Calculated properties

Within r²SCAN-D4//ωB97X-D3(BJ), cleavage of the Si(SiH3)2–SiH3 bond in gas-phase Si(SiH3)3 (remark: not checked against measurements) is found to have a bond dissociation energy at 0 K of 2.82 eV.
Within r²SCAN+rVV10, the reaction BuPO3H2 → O2P(OH)Bu* + H* (by O-H scission; BuPO3H2 = butylphosphonic acid) on Cu2O(100) with 5.6 bridging OH/nm² (model of native copper oxide) (in-plane cell area 1.43 nm²) is found to have a q_Bader of the reacting Cu atom at the transition state of 0.52 e and a q_Bader of the reacting H atom at the transition state of 0.66 e.
Within r²SCAN-D4//ωB97X-D3(BJ), the gas-phase dissociative ionization e⁻ + Hf(NHMe)4 → Hf(NHMe)3⁺ + NHMe + 2 e⁻ (remark: not checked against measurements) is found to have an E_th (thermochemical, 0 K) of 9.48 eV.
Randomly placed Ti vacancies in TiSi2 [Cmcm] (12.1 per 100 lattice sites, or 36% of the Ti sites) was studied in r²SCAN on PBEsol geometries (remark: a cell changed shape, which a film might not allow), where its approximate relative contribution of titanium to the PDOS at E_F equals 67 % and its approximate relative contribution of silicon to the PDOS at E_F equals 33 %.
The reaction Ru(EtCp)2 → C14H17Ru* + H* (by C-H scission; Ru(EtCp)2 = bis(ethylcyclopentadienyl)ruthenium) at a full inhibitor layer of pivalic acid (bound by tBuCOOH → C5H9O2* + ½ H2; 3.4 per nm²) on bare Cu(111) surface (in-plane cell area 1.48 nm²) was studied in optB88-vdW//r²SCAN+rVV10 (remark: not checked against measurements; the inhibitors move aside, over an unknown barrier), where its reaction energy with the products still adsorbed, referenced to the separated reactants equals 1.56 eV.
Within harmonic transition-state theory on RPBE//rev-vdW-DF2, SiClF(a) → SiCl(a) + F(a) on the Si-terminated (112) face of the tetragonal polymorph of MoSi2 (remark: the saddle has no imaginary mode on a rigid slab; the surface itself rearranges) is found to have a base-10 logarithm of the forward reaction rate constant in s⁻¹ at 200 °C of 4.0, a base-10 logarithm of the forward reaction rate constant in s⁻¹ at 300 °C of 5.5 and a base-10 logarithm of the forward reaction rate constant in s⁻¹ at 400 °C of 6.5.
V_O in alpha-quartz SiO2 [P3221] (total magnetic moment 0 μB for q = 0 and 1 μB for q = -1) was studied in HISS (remark: the same atoms are lower as another defect; such values missed their lab check), where its optical ionization energy (vertical) for electron detrapping from charge -1 equals 2.34 eV and its classical (Franck-Condon) emission energy for radiative hole capture at charge -1 equals 6.64 eV.
Within r²SCAN+rVV10, polar orthorhombic (Pca21) HfO2 with Sc on 6.25% of the cation sites and compensating vacancies on 1.56% of the O sites ((001) film at -3% biaxial strain, one quasi-random Hf30Sc2O63 cell, uniform polarization reversal with oxygen crossing the cation planes, through Pbcm) (remark: not checked against measurements) is found to have a polarisation switching barrier of 124.9 meV per formula unit, a relative energy of the reversed state (initial state = 0, dopants not redistributed) of 1.6 meV per formula unit and a c-axis spontaneous polarization, half the polarization change on switching of 66.2 μC/cm².